Q: What does RPBE on r2SCAN geometries give for one impact of a neutral 25 eV Xe atom on Cl-covered Si₀.₅Ge₀.₅(100)(2×1) (two Cl per dimer, one on each atom) (θ = 0°, impact point 0.1 Å from the uppermost Si atom, impact parameter 0.64 Å to an Cl at +1.9 Å and 0.10 Å to an Si at 0 Å relative to the top, Ts = 0 K) (remark: not checked against measurements; one trajectory, not a mean)?
A: The total-energy difference, final state (relaxed slab, departed species at rest) minus initial state (undisturbed slab, free projectile) is 5.23 eV.

Q: What does r2SCAN+rVV10 on r2SCAN geometries give for one impact of a neutral 15 eV He atom on bare W(100) (incident along the normal, on a line that passes 1.46 Å from W at the top and 1.59 Å from W at the top, slab at 0 K) (remark: not checked against measurements; one trajectory, not a mean; too near zero to tell its sign)?
A: The total-energy difference, final state (relaxed slab, departed species at rest) minus initial state (undisturbed slab, free projectile) is -0.11 eV.

Task: estimate the r2SCAN meta-GGA result for one impact of a neutral 5 eV Cl atom on bare Ru(0001) (incident along the normal, on a line that passes 0.77 Å from Ru at the top and 1.30 Å from Ru 2.0 Å below the top, slab at 0 K) (remark: not checked against measurements; one trajectory, not a mean).
Answer: net energy change after the Cl impact: relaxed slab with the Cl plus whatever left it at rest, minus pristine slab plus free Cl -3.89 eV

Task: estimate the r2SCAN meta-GGA result for one impact of a neutral 25 eV Ar atom on 4H-SiC(0001) with one H on each top Si atom (θ = 0°, impact point 0.1 Å from the uppermost Si atom, impact parameter 0.10 Å to an H at +1.5 Å and 0.10 Å to an Si at 0 Å relative to the top, Ts = 0 K) (remark: not checked against measurements; one trajectory, not a mean).
Answer: total-energy difference, final state (relaxed slab, departed species at rest) minus initial state (undisturbed slab, free projectile) 3.92 eV

Task: estimate the r2SCAN meta-GGA result for one impact of a neutral 50 eV Ar atom on β-Si₃N₄(0001) (6.0 NH₂/nm², 6.0 NH/nm²) after adding 2.7 HCl/nm² (incident along the normal, on a line that passes 1.67 Å from Cl 1.9 Å above the top and 1.51 Å from H 0.5 Å above the top, slab at 0 K) (remark: not checked against measurements; a longer run might end differently; one trajectory, not a mean).
Answer: net energy change after the Ar impact: relaxed slab with the Ar plus whatever left it at rest, minus pristine slab plus free Ar 12.17 eV

Task: estimate the r2SCAN+rVV10 on r2SCAN geometries result for one impact of a neutral 35 eV Ar atom on fluorinated (-111) surface of monoclinic HfO₂ with 18.3 fluorine atoms per square nanometer (perpendicular impact 0.1 Å from the topmost atom (F), trajectory 0.08 Å from F at +1.8 Å relative to the top and 0.69 Å from Hf at the top, substrate T = 0 K) (remark: not checked against measurements; one trajectory, not a mean).
Answer: total-energy difference, final state (relaxed slab, departed species at rest) minus initial state (undisturbed slab, free projectile) 8.22 eV

Q: What does PBEsol on r2SCAN geometries give for one impact of a neutral 25 eV Ar atom on Si(111):H (one H per top Si atom) after exchange of 7.8 H per nm² for Br (θ = 0°, impact point 0.1 Å from the uppermost Si atom, impact parameter 0.10 Å to an Br at +2.2 Å and 0.10 Å to an Si at 0 Å relative to the top, Ts = 0 K) (remark: not checked against measurements; one trajectory, not a mean)?
A: The total-energy difference, final state (relaxed slab, departed species at rest) minus initial state (undisturbed slab, free projectile) is 5.67 eV.

Q: What does PBEsol on r2SCAN geometries give for one impact of a neutral 35 eV Ar atom on GaN(0001), with three Cl for every four top Ga atoms (incident along the normal, on a line that passes 1.42 Å from Cl 1.8 Å above the top and 0.16 Å from Ga 0.1 Å below the top, slab at 0 K) (remark: not checked against measurements; one trajectory, not a mean)?
A: The total-energy difference, final state (relaxed slab, departed species at rest) minus initial state (undisturbed slab, free projectile) is 3.65 eV.

Task: estimate the PBEsol on r2SCAN geometries result for one impact of a neutral 25 eV Ar atom on α-quartz SiO2(0001) with 9.7 geminal silanols per nm², after adding 5.6 HF per nm² (incident along the normal, aimed at a point 0.1 Å from the highest Si atom, on a line that passes 0.63 Å from O 3.1 Å above the top and 0.63 Å from H 2.6 Å above the top, slab at 0 K) (remark: not checked against measurements; a longer run might end differently; one trajectory, not a mean).
Answer: total-energy difference, final state (relaxed slab, departed species at rest) minus initial state (undisturbed slab, free projectile) 2.25 eV

Task: estimate the r2SCAN+rVV10 on r2SCAN geometries result for one impact of a neutral 15 eV Ar atom on adsorbate-free amorphous InGaZnO₄ (perpendicular incidence, aimed 0.1 Å off the highest In atom, path 1.69 Å from O (at the top) and 0.10 Å from In (1.2 Å below the top), substrate at 0 K) (remark: not checked against measurements; one trajectory, not a mean; a learned potential made the glass).
Answer: total-energy difference, final state (relaxed slab, departed species at rest) minus initial state (undisturbed slab, free projectile) 0.65 eV

Task: estimate the PBEsol on r2SCAN geometries result for one impact of a neutral 50 eV Ar atom on molybdenum (110) with 0.5 monolayer of adsorbed oxygen in threefold hollow sites, forming a (2×1) superstructure (perpendicular impact 0.1 Å from the topmost atom (O), trajectory 0.10 Å from O at +1.1 Å relative to the top and 1.65 Å from Mo at the top, substrate T = 0 K) (remark: not checked against measurements; one trajectory, not a mean).
Answer: total-energy difference, final state (relaxed slab, departed species at rest) minus initial state (undisturbed slab, free projectile) 3.91 eV